Computed values

| formula | space group | method | net magnetic moment μ [μB/atom] |
|---|---|---|---|
| La4Sn9Ge | Amm2 | DFT-r2SCAN | 0.0 |